HgCd2O3 in R-3m, La on Hg's site by DFT-HSE06 (remark: further charges may be stable) => (+/0) CTL above the VBM 1.30 eV, (+/0) CTL below the CBM 0.02 eV
HgIn$_{4}$P$_{4}$S in R3m, rhombohedral, V$_{S}$ by DFT-HSE06 => (2+/0) CTL above the VBM 0.59 eV, (2+/0) CTL below the CBM 0.58 eV
beta-N$_{4}$Si$_{3}$, Hf$_{Si}$–O$_{i}$ by DFT-r2SCAN => (0/2-) CTL above the VBM 1.63 eV
zinc-blende ZnS in F-43m, Ge on S's site by DFT-HSE06 => (+/0) CTL above the VBM 1.35 eV, (+/0) CTL below the CBM 2.02 eV, (0/-) CTL above the VBM 1.99 eV, (0/-) CTL below the CBM 1.38 eV, (-/2-) CTL above the VBM 2.74 eV, (-/2-) CTL below the CBM 0.63 eV
AsCdPSn in I2$_{1}$2$_{1}$2$_{1}$, orthorhombic, Pm$_{Cd}$ by r²SCAN+rVV10 with HSE06 band edges (remark: 4f levels left out) => (+/0) CTL above the VBM 0.74 eV, (+/0) CTL below the CBM 0.01 eV
Zn2SeS in P3m1, S on Zn's site, site 1b at 1/3 2/3 0.48 by DFT-HSE06 (remark: further charges may be stable) => (0/-) CTL above the VBM 1.32 eV, (0/-) CTL below the CBM 1.34 eV, (-/2-) CTL above the VBM 1.72 eV, (-/2-) CTL below the CBM 0.94 eV
2H-Se$_{2}$W, Cl$_{Se}$ by DFT-HSE06 => (+/0) CTL above the VBM 1.23 eV, (+/0) CTL below the CBM 0.29 eV
Al$_{4}$P$_{6}$S$_{18}$ in C2, monoclinic, H$_{i}$ by r²SCAN+rVV10 with HSE06 band edges => (+/-) CTL above the VBM 1.87 eV, (+/-) CTL below the CBM 1.33 eV
TaO(PO4) in Pnma, O vacancy, site 4a at 0 0 0 by DFT-HSE06 (remark: further charges may be stable; By its imaginary polar vibration the perfect crystal would distort at 0 K, and these numbers are for the undistorted form) => (2+/0) CTL above the VBM 3.90 eV, (2+/0) CTL below the CBM 0.66 eV
Mg3HgSe4 in P-43m, F on Se's site by r²SCAN+rVV10 with HSE06 band edges => (+/-) CTL above the VBM 1.75 eV, (+/-) CTL below the CBM 0.58 eV
Mg$_{2}$S$_{4}$SeZn$_{3}$ in I$\bar{4}$m2, tetragonal, V$_{Se}$ by DFT-HSE06 (remark: further charges may be stable) => (2+/0) CTL above the VBM 1.68 eV, (2+/0) CTL below the CBM 1.85 eV, (0/-) CTL above the VBM 3.39 eV, (0/-) CTL below the CBM 0.13 eV
β-Ga$_{2}$O$_{3}$ in C2/m, monoclinic, Li$_{Ga}$–N$_{O}$ by PBE0 (remark: Li_Ga–N_O(+5) has rearranged away from the named sites; the host may rearrange around Li_Ga–N_O(+5); Li_Ga–N_O(+5) may not be converged) => (5+/3+) CTL above the VBM 1.16 eV
Er2MgSe4 in Fd-3m, Br on Se's site by DFT-HSE06 (remark: 4f levels left out) => (+/0) CTL above the VBM 2.15 eV, (+/0) CTL below the CBM 0.03 eV
ordered Ba0.5Ca0.5O in Pnma, no. 62, K replacing Ba (K_Ba) by r²SCAN with HSE06 band edges (remark: further charges may be stable) => (0/-) CTL above the VBM 0.77 eV, (0/-) CTL below the CBM 3.49 eV
BaCaGa4O8 in Imm2, Co on Ga's site by DFT-HSE06 (remark: further charges may be stable) => (+/0) CTL above the VBM 1.27 eV, (+/0) CTL below the CBM 3.66 eV, (0/-) CTL above the VBM 3.08 eV, (0/-) CTL below the CBM 1.85 eV
In8As7P in F-43m, O on P's site by DFT-HSE06 (remark: further charges may be stable) => (+/0) CTL above the VBM 0.53 eV, (+/0) CTL below the CBM 0.00 eV
BFMg$_{2}$O$_{3}$ in Pnma, orthorhombic, V$_{O}$, on the 4c site with fractional coordinates (0.03, 0.25, 0.86) by r²SCAN with HSE06 band edges (remark: further charges may be stable) => (-/2-) CTL above the VBM 6.30 eV, (-/2-) CTL below the CBM 0.24 eV
BaZnAsF in P4/nmm, Zn on Ba's site by r²SCAN with HSE06 band edges => (0/-) CTL above the VBM 0.83 eV, (0/-) CTL below the CBM 0.17 eV, (-/2-) CTL above the VBM 0.93 eV, (-/2-) CTL below the CBM 0.07 eV
GaK$_{6}$Na$_{3}$Sb$_{4}$ in P6$_{3}$/mmc, hexagonal, C$_{Sb}$, 6h position, fractional coordinates 0.48, 0.96, 0.25 by r²SCAN+rVV10 with HSE06 band edges => (2+/+) CTL above the VBM 0.29 eV, (2+/+) CTL below the CBM 1.09 eV, (0/-) CTL above the VBM 1.12 eV, (0/-) CTL below the CBM 0.26 eV
CdSeTe$_{4}$Zn$_{4}$ in Imm2, orthorhombic, Li$_{Cd}$ by DD-RSH-CAM => (0/-) CTL above the VBM 0.04 eV, (0/-) CTL below the CBM 2.44 eV
MoSe$_{4}$W in P$\bar{6}$m2, hexagonal, H$_{i}$ by DD-RSH-CAM => (+/0) CTL above the VBM 1.35 eV, (+/0) CTL below the CBM 0.06 eV
NASICON-type AgO$_{12}$P$_{3}$Zr$_{2}$, V$_{O}$, at (0.02, 0.2, 0.2), Wyckoff 36f by r²SCAN with HSE06 band edges (remark: further charges may be stable) => (2+/0) CTL above the VBM 2.37 eV, (2+/0) CTL below the CBM 3.44 eV, (0/-) CTL above the VBM 4.61 eV, (0/-) CTL below the CBM 1.21 eV
CuGaSSe in I2$_{1}$2$_{1}$2$_{1}$, orthorhombic, H$_{i}$ by r²SCAN with HSE06 band edges => (+/-) CTL above the VBM 1.09 eV, (+/-) CTL below the CBM 0.65 eV
CdS$_{2}$Zn in Pmc2$_{1}$, orthorhombic, V$_{S}$, 2a position with (x, y, z) = (0, 0.18, 0.39) by DFT-HSE06 (remark: further charges may be stable) => (2+/0) CTL above the VBM 1.36 eV, (2+/0) CTL below the CBM 1.25 eV
AsPSiZn in Cc, monoclinic, O$_{P}$ by r²SCAN with HSE06 band edges => (+/-) CTL above the VBM 1.17 eV, (+/-) CTL below the CBM 0.64 eV
Cd3BeTe4 in I-42m, N on Te's site by r²SCAN+rVV10 with HSE06 band edges => (0/-) CTL above the VBM 0.06 eV, (0/-) CTL below the CBM 2.01 eV
La3BeAlS7 in P63, Be on Al's site by r²SCAN with HSE06 band edges => (+/0) CTL above the VBM 0.12 eV, (+/0) CTL below the CBM 2.89 eV, (0/-) CTL above the VBM 0.25 eV, (0/-) CTL below the CBM 2.76 eV
Cd$_{2}$MgO$_{4}$Zn in Imma, orthorhombic, Mg$_{Zn}$ by DD-RSH-CAM (remark: further charges may be stable) => (2+/0) CTL above the VBM 0.27 eV, (2+/0) CTL below the CBM 2.63 eV
Mg$_{3}$O$_{4}$Zn in Cmmm, orthorhombic, V$_{O}$, 4h position, fractional coordinates 0.25, 0, 0.5 by DFT-HSE06 (remark: further charges may be stable) => (2+/+) CTL above the VBM 2.65 eV, (2+/+) CTL below the CBM 2.64 eV, (+/0) CTL above the VBM 3.11 eV, (+/0) CTL below the CBM 2.18 eV
Ca3N2 in R-3c, interstitial N by DD-RSH-CAM => (+/0) CTL above the VBM 1.62 eV, (+/0) CTL below the CBM 0.41 eV, (0/-) CTL above the VBM 1.84 eV, (0/-) CTL below the CBM 0.19 eV
BiCs$_{5}$Mo$_{4}$O$_{16}$ in C2/c, monoclinic, V$_{O}$, at (0.0, 0.08, 0.58), Wyckoff 8f by DFT-HSE06 (remark: further charges may be stable) => (2+/+) CTL above the VBM 2.98 eV, (2+/+) CTL below the CBM 1.89 eV, (+/0) CTL above the VBM 3.59 eV, (+/0) CTL below the CBM 1.28 eV
NaSe$_{2}$Sm in R$\bar{3}$m, rhombohedral, Se$_{i}$ by DFT-HSE06 (remark: further charges may be stable; 4f levels left out) => (2+/0) CTL above the VBM 0.39 eV, (2+/0) CTL below the CBM 2.15 eV, (0/2-) CTL above the VBM 2.46 eV, (0/2-) CTL below the CBM 0.08 eV